DFT results

Q: What does LDA give for Mg1 Sn2 [R32]?
A: The calculated band gap is 0.00 eV.

Task: estimate the PBEsol result for In4BSb5 [Imm2] (+1% biaxial strain in the (001) plane).
Answer: calculated band gap 0.00 eV

Q: What does PBEsol+DMFT give for VFe5 [P2/m]?
A: The calculated band gap is 0.00 eV.

Q: What does optB88-vdW give for Hg2Zn4TeSSe4 [C2]?
A: The calculated band gap is 0.23 eV.

Task: estimate the PBEsol result for C2 Nb1 Ti3 [Pm].
Answer: calculated band gap 0.00 eV

Q: What does HSE06 give for Cu1 Mg2 [P63/mmc] (in the Mg2Pd lattice)?
A: The calculated band gap is 0.00 eV.
As measured, unstrained Cu1 Mg2 (Fddd) has a band gap of 0 eV (metallic, no gap).

Task: estimate the HSE06 result for Ba1 Ge1 Li2 S2 Se2 [Fmm2] (in the Li2PbGeSe2S2 lattice).
Answer: calculated band gap 2.68 eV

Q: What does SOGGA give for Fe3 Rh2 [I4/mmm]?
A: The calculated band gap is 0.00 eV.

Task: estimate the OFR2 result for Li2 Se4 Si1 Zn1 [I-4] (in the Li2CdSiSe4 lattice).
Answer: calculated band gap 2.67 eV

Q: What does PBEsol give for Be1 Cd1 Se4 Zn2 [P-42m] (in the BeZn2CdS4 lattice)?
A: The calculated band gap is 1.93 eV.

Q: What does M08-SO give for S4 Sc2 Sn1 [R-3m] (in the Sc2GeS4 lattice) (remark: doubtful: the k-points may have missed a band edge, or a crossing of bands)?
A: The calculated band gap is 2.13 eV.

Task: estimate the HSE03 result for Ba1 Ge2 La1 Zn2 [P-3m1] (in the BaLaZn2Si2 lattice).
Answer: calculated band gap 0.00 eV

Q: What does HSE06 give for As2 Ge2 Ta1 Ti1 [P4mm]?
A: The calculated band gap is 0.00 eV.

Task: estimate the HSE06 result for Ag4 Au1 [I4/m] (under 2.5 GPa).
Answer: calculated band gap 0.00 eV

Q: What does r2SCAN give for Ca1 H6 Mg2 [P4/mmm] ((110)-plane biaxial strain: +1.6%)?
A: The calculated band gap is 2.89 eV.

Q: What does r2SCAN give for Ca2ZnO3 [Immm] (on the lattice of Sr2ZnO3)?
A: The calculated band gap is 1.49 eV.